Computed values

When an O atom (bonded to 2 In and 2 Zn at 1.91 to 2.27 Å) in non-crystalline In–Ga–Zn oxide with [In]:[Ga]:[Zn] = 2:1:3 (no defects, quench #1) is calculated with r²SCAN (remark: such values missed their lab check; a learned potential made the glass), the quadrupole coupling C_Q of ¹⁷O is -2.50 MHz and the field-gradient asymmetry η is 0.82.

We ran HSE06 on r2SCAN geometries on an O atom (bonded to 1 In and 3 Zn at 1.95 to 2.11 Å) in amorphous indium zinc oxide with an atomic In:Zn ratio of 1:1 (no defects, quench #3) (remark: such values missed their lab check; a learned potential made the glass) and found that its quadrupole coupling C_Q of ¹⁷O is 2.97 MHz.

We ran HSE06 on r2SCAN geometries on an O atom (bonded to 2 Ga and 1 Zn; 2.91 Å from the defect) (the lower in coupling of 2 such) at an O vacancy holding one H (charge -1; as H on metal; the missing O was bonded to 1 Ga and 2 Zn; nearest metals Ga at 1.6 Å, Zn at 2.4 Å, Zn at 2.8 Å, Zn at 3.3 Å and Ga at 3.3 Å) in reduced-density amorphous InGaZnO₄ (ρ = 5.53 g cm⁻³) (remark: such values missed their lab check; a learned potential made the glass; metals trap two of the electrons, and in HSE06 such forms are almost never as stable as charge +1) and found that its quadrupole coupling C_Q of ¹⁷O is 5.31 MHz.

We ran HSE06 on r2SCAN geometries on an O atom (bonded to 2 In and 1 Zn; 2.58 Å from the defect) at an O vacancy holding two H (charge 0; as two H on metals; the missing O was bonded to 2 In and 2 Zn; nearest metals Zn at 1.8 Å, In at 2.2 Å, In at 2.4 Å, Zn at 3.0 Å and Ga at 3.4 Å) in non-crystalline In–Ga–Zn oxide with [In]:[Ga]:[Zn] = 1:1:2 (remark: such values missed their lab check; a learned potential made the glass) and found that its quadrupole coupling C_Q of ¹⁷O is 5.10 MHz.

When an O atom (bonded to 1 Ga and 3 Zn; 2.70 Å from the defect) at an O vacancy (charge 0; the missing O was bonded to 1 In and 2 Ga; nearest metals Ga at 1.6 Å, Ga at 1.6 Å, In at 2.7 Å, Ga at 3.2 Å and Zn at 3.3 Å) in non-crystalline In–Ga–Zn oxide with [In]:[Ga]:[Zn] = 2:1:2 is calculated with LAK on r2SCAN geometries (remark: such values missed their lab check; a learned potential made the glass; the sign means little, as η is near 1), the quadrupole coupling C_Q of ¹⁷O is -1.66 MHz.

We ran r2SCAN with semicore states on an O atom (bonded to 2 In, 1 Ga and 1 Zn at 1.93 to 2.20 Å) in non-crystalline In–Ga–Zn oxide with [In]:[Ga]:[Zn] = 5:1:6 (no defects, quench #1) (remark: such values missed their lab check; a learned potential made the glass) and found that its quadrupole coupling C_Q of ¹⁷O is 1.84 MHz.

When an O atom (bonded to 2 In and 2 Zn; 3.76 Å from the defect) at interstitial H (charge -1; as a hydroxyl; nearest metals Zn at 2.5 Å, Zn at 2.5 Å, In at 2.5 Å, Zn at 2.6 Å and Zn at 2.8 Å) in amorphous In-Zn oxide (In:Zn = 1:2) is calculated with LAK on r2SCAN geometries (remark: such values missed their lab check; a learned potential made the glass; metals trap two of the electrons, and in HSE06 such forms are almost never as stable as charge +1), the quadrupole coupling C_Q of ¹⁷O is 2.44 MHz.

We ran LAK on r2SCAN geometries on an O atom (bonded to 1 In and 2 Ga at 1.88 to 2.11 Å) in amorphous In-Ga-Zn oxide (In:Ga:Zn = 1:2:1) (defect-free, quenched sample 2) (remark: such values missed their lab check; a learned potential made the glass) and found that its quadrupole coupling C_Q of ¹⁷O is 3.96 MHz.

We ran LAK on r2SCAN geometries on an O atom (bonded to 2 In and 2 Zn; 2.97 Å from the defect) at an O vacancy (charge +2; the missing O was bonded to 3 In and 1 Ga; nearest metals Ga at 2.1 Å, In at 2.5 Å, In at 2.5 Å, In at 2.6 Å and Zn at 2.8 Å) in non-crystalline In–Ga–Zn oxide with [In]:[Ga]:[Zn] = 4:1:1 (remark: such values missed their lab check; a learned potential made the glass; the sign means little, as η is near 1) and found that its quadrupole coupling C_Q of ¹⁷O is 1.39 MHz.

When an O atom (bonded to 1 In, 1 Ga and 1 Zn at 1.84 to 2.22 Å) in non-crystalline In–Ga–Zn oxide with [In]:[Ga]:[Zn] = 2:3:1 (no defects, quench #1) is calculated with HSE06 on r2SCAN geometries (remark: such values missed their lab check; a learned potential made the glass), the quadrupole coupling C_Q of ¹⁷O is 5.19 MHz.

When an O atom (bonded to 1 In and 3 Zn at 1.90 to 2.22 Å) in amorphous indium zinc oxide with an atomic In:Zn ratio of 1:3 (no defects, quench #2) is calculated with LAK on r2SCAN geometries (remark: such values missed their lab check; a learned potential made the glass), the quadrupole coupling C_Q of ¹⁷O is 3.14 MHz.

When an O atom (bonded to 4 In; 2.82 Å from the defect) at interstitial H (charge +1; as a hydroxyl; nearest metals Ga at 2.4 Å, In at 2.6 Å, In at 2.6 Å, Zn at 2.7 Å and In at 2.8 Å) in amorphous In-Ga-Zn oxide (In:Ga:Zn = 3:1:2) is calculated with r²SCAN (remark: such values missed their lab check; a learned potential made the glass), the quadrupole coupling C_Q of ¹⁷O is 2.80 MHz and the field-gradient asymmetry η is 0.54.

We ran r²SCAN on an O atom (bonded to 4 In; 3.12 Å from the defect) at an O vacancy holding two H (charge 0; as two H on metals; the missing O was bonded to 4 In; nearest metals In at 2.1 Å, In at 2.4 Å, In at 2.7 Å, In at 2.8 Å and In at 3.5 Å) in In₂O₃ in the amorphous state (remark: such values missed their lab check; a learned potential made the glass; includes a lasting rearrangement of the glass) and found that its quadrupole coupling C_Q of ¹⁷O is 2.00 MHz and its field-gradient asymmetry η is 0.87.

When an O atom (bonded to 1 In, 1 Ga and 1 Zn at 1.87 to 2.10 Å) in amorphous In-Ga-Zn oxide (In:Ga:Zn = 2:1:1) (defect-free, quenched sample 2) is calculated with HSE06 on r2SCAN geometries (remark: such values missed their lab check; a learned potential made the glass), the quadrupole coupling C_Q of ¹⁷O is 4.86 MHz.

We ran LAK on r2SCAN geometries on an O atom (bonded to 4 Ga; to 3 Ga without the defect; 2.63 Å from the defect) at an O vacancy holding one H (charge +1; as H on metal; the missing O was bonded to 3 Ga; nearest metals Ga at 1.7 Å, Ga at 1.8 Å, Ga at 2.2 Å, Ga at 3.5 Å and Ga at 3.5 Å) in amorphous Ga-Zn oxide (Ga:Zn = 5:1) (remark: such values missed their lab check; a learned potential made the glass) and found that its quadrupole coupling C_Q of ¹⁷O is 2.75 MHz.

When an O atom (bonded to 4 Zn at 1.95 to 2.05 Å) in non-crystalline In–Ga–Zn oxide with [In]:[Ga]:[Zn] = 1:1:4 (no defects, quench #3) is calculated with HSE06 on r2SCAN geometries (remark: such values missed their lab check; a learned potential made the glass), the quadrupole coupling C_Q of ¹⁷O is -2.05 MHz.

When an O atom (bonded to 1 In and 2 Ga; 3.29 Å from the defect) at an O vacancy (charge 0; the missing O was bonded to 4 In; nearest metals In at 1.9 Å, In at 2.1 Å, In at 2.2 Å, Ga at 3.3 Å and In at 3.6 Å) in amorphous In-Ga oxide (In:Ga = 1:2) is calculated with LAK on r2SCAN geometries (remark: such values missed their lab check; a learned potential made the glass), the quadrupole coupling C_Q of ¹⁷O is 4.75 MHz.

We ran r²SCAN on an O atom (bonded to 1 Ga and 2 Zn at 1.81 to 2.01 Å) in amorphous gallium zinc oxide with an atomic Ga:Zn ratio of 2:1 (no defects, quench #2) (remark: such values missed their lab check; a learned potential made the glass) and found that its quadrupole coupling C_Q of ¹⁷O is 3.34 MHz and its field-gradient asymmetry η is 0.59.

When an O atom (bonded to 2 Ga and 1 Zn at 1.84 to 1.90 Å) in non-crystalline In–Ga–Zn oxide with [In]:[Ga]:[Zn] = 1:3:2 (no defects, quench #1) is calculated with HSE06 on r2SCAN geometries (remark: such values missed their lab check; a learned potential made the glass), the quadrupole coupling C_Q of ¹⁷O is 5.42 MHz.

We ran r2SCAN with semicore states on an O atom (bonded to 4 In and 1 Ga at 2.15 to 2.51 Å) in amorphous indium gallium oxide with an atomic In:Ga ratio of 3:1 (no defects, quench #4) (remark: such values missed their lab check; a learned potential made the glass) and found that its quadrupole coupling C_Q of ¹⁷O is 2.12 MHz.

When an O atom (bonded to 3 In and 1 Zn; 2.61 Å from the defect) at an O vacancy (charge +2; the missing O was bonded to 2 In, 1 Ga and 1 Zn; nearest metals In at 2.3 Å, In at 2.3 Å, Zn at 2.5 Å, Ga at 2.9 Å and In at 3.3 Å) in non-crystalline In–Ga–Zn oxide with [In]:[Ga]:[Zn] = 5:1:3 is calculated with LAK on r2SCAN geometries (remark: such values missed their lab check; a learned potential made the glass; the structure isn't a minimum in HSE06; includes a lasting rearrangement of the glass), the quadrupole coupling C_Q of ¹⁷O is -3.06 MHz.

We ran LAK on r2SCAN geometries on an O atom (bonded to 4 In at 2.13 to 2.29 Å) in amorphous In-Zn oxide (In:Zn = 5:1) (defect-free, quenched sample 2) (remark: such values missed their lab check; a learned potential made the glass; the sign means little, as η is near 1) and found that its quadrupole coupling C_Q of ¹⁷O is -1.32 MHz.

We ran r²SCAN on an O atom (bonded to 2 Ga and 1 Zn; 3.57 Å from the defect) at interstitial H (charge -1; as a hydroxyl; nearest metals Ga at 2.4 Å, Ga at 2.4 Å, Ga at 2.4 Å, Ga at 2.5 Å and Ga at 2.8 Å) in amorphous In-Ga-Zn oxide (In:Ga:Zn = 1:4:1) (remark: such values missed their lab check; a learned potential made the glass; it may ionize in a larger cell; metals trap two of the electrons, and in HSE06 such forms are almost never as stable as charge +1) and found that its quadrupole coupling C_Q of ¹⁷O is 4.85 MHz and its field-gradient asymmetry η is 0.09.

When an O atom (bonded to 2 In and 1 Zn; 2.77 Å from the defect) at an O vacancy holding one H (charge -1; as H on metal; the missing O was bonded to 3 In and 1 Zn; nearest metals In at 1.8 Å, In at 2.0 Å, Zn at 2.1 Å, In at 3.2 Å and In at 3.4 Å) in amorphous indium zinc oxide with an atomic In:Zn ratio of 2:1 is calculated with LAK on r2SCAN geometries (remark: such values missed their lab check; a learned potential made the glass; it may ionize in a larger cell; metals trap two of the electrons, and in HSE06 such forms are almost never as stable as charge +1; includes a lasting rearrangement of the glass), the quadrupole coupling C_Q of ¹⁷O is 4.58 MHz.

When an O atom (bonded to 1 In, 2 Ga and 1 Zn; 3.14 Å from the defect) at an O vacancy holding two H (charge +2; as one H on metal and a hydroxyl; the missing O was bonded to 2 In and 1 Zn; nearest metals In at 1.9 Å, Zn at 2.3 Å, In at 2.6 Å, Ga at 2.9 Å and Ga at 3.3 Å) in amorphous In-Ga-Zn oxide (In:Ga:Zn = 3:2:1) is calculated with LAK on r2SCAN geometries (remark: such values missed their lab check; a learned potential made the glass), the quadrupole coupling C_Q of ¹⁷O is -2.48 MHz.

We ran LAK on r2SCAN geometries on an O atom (bonded to 3 Ga; 3.19 Å from the defect) at an O vacancy (charge 0; the missing O was bonded to 3 Ga; nearest metals Ga at 1.7 Å, Ga at 1.9 Å, Ga at 3.1 Å, Ga at 3.2 Å and Ga at 3.7 Å) in Ga₂O₃ in the amorphous state (remark: such values missed their lab check; a learned potential made the glass; includes a lasting rearrangement of the glass) and found that its quadrupole coupling C_Q of ¹⁷O is 4.51 MHz.